Crystal; Functional; Largest spin moment on one atom [μB]; Largest orbital moment on one atom, in size [μB]
wolframite-type MnMoO4; r²SCAN+SOC; 4.390; 0.006